With PBE+D3, we obtain for Janus SnSSe (P3m1, #156) (+1% biaxial strain in the (0001) plane, other dimensions held) a calculated minimum vertical band gap of 0.938 eV.

Calculations on Ti2V2Si3Pd (Pm, #6) with PBE yield a V/N of 14.8 Å3/atom.